Calculated properties

InF3 (01-12), ligand transfer F* + Ga(CH3)3 → CH3* + GaF(CH3)2, which hands CH3 to a top In atom (originally bonded to 6 F), surface unit cell of 1.17 nm² / RPBE//r²SCAN+rVV10 (remark: not checked against measurements) / energy of the most strongly bound state found (relative to the separated reactants): -1.14 eV / reaction energy (from the most strongly bound state found to the separated products): 1.20 eV
rutile GeO2, clean (110) surface, ordered monolayer of the thiol C4H10S (R-SH → RS* + H*, R = butyl, H* on a surface anion), 2.8 × 10¹⁴ molecules/cm², 1 per cell / optB88-vdW on rev-vdW-DF2 geometries (remark: this kind of calculation missed its lab check; sensitive to the slab's thickness; such changes were mostly too negative) / change in work function on coating (the step in the vacuum level, with no band bending): -1.75 eV
WSe2 (tungsten diselenide), Se PKA, 2H polytype (3 W neighbours), 150-atom box at 0 K on the r2SCAN+rVV10 lattice, knock-on velocity parallel to [-1 0.04 0.96 0.42], 4° from head-on at a bonded neighbour, clearing the W atom 2.5 Å ahead by 0.2 Å / r²SCAN molecular dynamics / farthest excursion of the struck atom (after a recoil of 32.6 eV): 2.34 Å / farthest excursion of the struck atom (after a recoil of 35.7 eV): 2.49 Å
V_O–H complex near the a-Al2O3/bixbyite In2O3(001) interface, a-Al2O3 side of interface 2, d = 0.0 Å / HISS (remark: one site in one model; the passivant doesn't stay bonded at the defect; includes a wider rearrangement of the stack; its depth differs with its charge; the same calculation in HSE06 missed its lab check) / transition level above valence band of bixbyite In2O3 (+3/+1): 2.98 eV
normal-density amorphous SiO2 generated by bond switching, one Cl2 molecule, at one cell's bottleneck, in a ring of 8 Si and 8 O atoms, centred 2.41 Å from the nearest atom of the undisturbed glass, closest contact Cl to O 2.65 Å / rev-vdW-DF2 on r²SCAN+rVV10 geometries (remark: not checked against measurements; the glass is a bond-switching model) / barrier to permeation (highest point of the easiest path through the glass, relative to the free gas): 1.69 eV / barrier to diffusion (highest point of the easiest path through the glass, relative to the lowest site): 1.86 eV
fluorinated α-Al2O3(0001) with 10.2 F/nm², reaction Al* + 3 F* + 2 Hdmae(g) → Al vacancy + AlF(dmae)2(g) + 2 HF(g) (dmae = 2-dimethylaminoethoxide) at a top Al atom (originally bonded to 3 F and 3 O), rebuilt surface structure, A_cell = 1.37 nm² / rev-vdW-DF2//r²SCAN+rVV10 (remark: r2SCAN+rVV10 missed its lab check on which materials etch; the surface has many rebuilt forms, and lower ones may exist) / overall reaction energy per atom removed: 3.21 eV
low-density amorphous InGaZnO4 (5.53 g/cm³), O atom (bonded to 3 Ga; to 4 Ga without the defect; 2.17 Å from the defect) at an O vacancy with one H 4.3 Å away (charge +1; as H on metal; the missing O was bonded to 3 Ga and 1 Zn; the metals nearest to the vacant site are Ga at 2.1 Å, Zn at 2.2 Å, Ga at 2.4 Å, Ga at 2.5 Å and Ga at 3.1 Å) / HSE06 on r²SCAN geometries (remark: such values missed their lab check; a learned potential made the glass; the structure isn't a minimum in HSE06) / quadrupole coupling C_Q of ¹⁷O: 6.34 MHz
gaseous NbCl4(OSiMe3), name: tetrachloro(trimethylsiloxo)niobium / binary-encounter-Bethe (BEB) theory on Hartree-Fock orbitals with an ωB97M-V threshold (remark: not checked against measurements) / total electron-impact ionization cross section at 100 eV: 26.9 Å² / total electron-impact ionization cross section at 200 eV: 21.3 Å² / total electron-impact ionization cross section at 500 eV: 12.5 Å² / total electron-impact ionization cross section at 1000 eV: 7.54 Å²
TiSi2 (titanium disilicide) in #70, defect pair of a C interstitial defect and a missing Si atom (C_i–v_Si), a < b < c axis setting / r²SCAN + defect scattering theory (remark: not checked against measurements) / residual resistivity in the dilute limit (averaged over directions): 23.7 μΩ cm per at.% / residual resistivity in the dilute limit (along a): 20.9 μΩ cm per at.% / residual resistivity in the dilute limit (along b): 24.3 μΩ cm per at.% / residual resistivity in the dilute limit (along c): 25.8 μΩ cm per at.%
bulk InSb (F-43m) in which 1.56% of the antimony sites are occupied by carbon (impurity density 2.3×10²⁰ cm⁻³), neutral dopants in a periodic supercell, lattice constants fixed at the undoped r2SCAN+rVV10 values, without SOC / r2SCAN (remark: the same calculation in HSE06 missed its lab check) / rise of the absorption edge (undoped host with as many holes in rigid bands): 0.257 eV / optical effective mass (undoped host with as many holes in rigid bands): 0.364 m_e / unscreened plasma energy (undoped host with as many holes in rigid bands): 0.924 eV
Ge(100)(2×1) with every dimer capped by SH on one atom and H on the other, the SH groups all on the same side of the row, recoil ejection of GeH from the surface, center-of-mass impulse on GeH along the outward normal, with its Ge atom 2.34 Å below the highest atom and 3 Ge-Ge bonds to the substrate, cell area 1.28 nm², T = 0 K / HSE06 on r²SCAN geometries (remark: the same calculation in r2SCAN missed its lab check on differences between elements' cohesive energies) / frozen-atom removal energy (to take neutral GeH far away with every atom frozen): 5.80 eV
NH2/NH-terminated β-Si3N4(0001) (6.0 NH2 nm⁻², 6.0 NH nm⁻²), reaction N-SiH2(NHtBu)* + NH2 → N-SiH2(NH2)* + NHtBu (ligand's substitution by a radical; following N-H* + SiH2(NHtBu)2 → N-SiH2(NHtBu)* + tBuNH2; the grafted Si is bonded to one NH of the surface), surface cell area 1.50 nm² / transition-state theory on HSE06-D3(BJ)//r²SCAN+rVV10 with a ωB97M-V cluster correction (remark: not checked against measurements; a barrierless path may exist) / log10 of the rate of crossing the barrier in s⁻¹ (from the gas at 1 Torr, per free site, 100 °C): 1.9 / log10 of the rate of crossing the barrier in s⁻¹ (from the gas at 1 Torr, per free site, 200 °C): 1.9 / log10 of the rate of crossing the barrier in s⁻¹ (from the gas at 1 Torr, per free site, 300 °C): 2.0 / log10 of the rate of crossing the barrier in s⁻¹ (from the gas at 1 Torr, per free site, 400 °C): 2.1 / log10 of the rate constant of crossing the barrier in s⁻¹ (from the start of the path, 100 °C): 9.8 / log10 of the rate constant of crossing the barrier in s⁻¹ (from the start of the path, 200 °C): 10.3